Within harmonic transition-state theory on optB88-vdW//rev-vdW-DF2, loss of one I atom from adsorbed SiI₄ to the surface, forming SiI₃* and I*, on Si-terminated MoSi₂(112) in the tetragonal phase (remark: the same calculation in rev-vdW-DF2 missed its lab check on barriers; the saddle is mainly another motion than the bond's breaking) is found to have a common logarithm of the rate constant of the back reaction in s⁻¹ per site, at 300 °C and unit coverages of 3.5 and a log10 of the reaction probability per incident gas molecule at 300 °C of 0.0.